compound & space group & case & method & result \\
\hline
Mg4 Mo6 O15 & No. 42 & neutral oxygen vacancy & r²SCAN & change of the net moment by a vacancy 0.00 μB \\
Bi2 Ni1 O4 & No. 130 & - & HSE & calculated least direct gap 2.61 eV; calculated band gap with spin-orbit coupling 2.23 eV \\
rocksaline MgWN$_2$ & - & - & RPA on RPBE's orbitals, for r²SCAN+rVV10's lowest face & surface energy by the RPA 2.82 J/m² \\
N1 Ni1 Y2 & No. 63 & (111) surface plane, spin-restricted & r²SCAN & work function 2.91 eV \\